{"formula": "Ba₂SrHf₃O₉", "sg": "P4/mmm", "xc": "rSCAN", "calculated smallest direct gap [eV]": 4.474}